Computed values

Ca₂FeMoO₆ (C2/m)
functional: r²SCAN+U
distance to the convex hull: 42 meV atom⁻¹
ρ: 4.63 g/cm³

Zn₂V₄O₉ (P1̄)
functional: r²SCAN+U
shear modulus G: 80.2 GPa
E-modulus: 213 GPa
Poisson's ratio: 0.33
ρ: 5.26 g/cm³
B: 202 GPa
universal anisotropy: 0.16

NdCrS₃ (Pnma)
functional: r²SCAN
remark: 4f levels left out; 4f moments left out
hydrostatic pressure coefficient of the energy gap: -8.1 meV/GPa
calculated dE_g/d ln V: 0.76 eV
calculated rate of change of the minimum vertical gap with the natural logarithm of volume: 0.76 eV
d(log moment)/d(log volume): 0.31
B: 93.6 GPa

Ti₃PdC₂ (P6₃/mmc)
functional: r²SCAN
atomic volume: 12 Å3/atom

Rb2FeCl4 (I4/mmm)
functional: r²SCAN+U+rVV10
E_form: -1.8 eV per atom

CsCe2Te6 (Amm2)
functional: r²SCAN+rVV10
E_form: -1.2 eV per atom

Ag₃Al₅ (C2/m)
functional: r²SCAN
N_4d(EF) of Ag in states/(eV·Ag atom): 0.067
N_3p(EF) of Al in states/(eV·Al atom): 0.25

Ta3Ru2 (P4/mmm)
functional: r²SCAN
plasma energy: 4.12 eV
r.m.s. Fermi speed: 3.65 ×10⁵ m/s
resistivity–mean free path product (ρλ): 11.9 ×10⁻¹⁶ Ω m²
lowest free-carrier plasma energy: 2.70 eV
highest plasma frequency ωp in any direction: 4.68 eV
product of resistivity and electron mean free path along the most favourable axis: 9.26 ×10⁻¹⁶ Ω m²